Calculations on Sr2AgO2I [#166] with vdW-DF yield a formation energy of -2.2 eV/atom.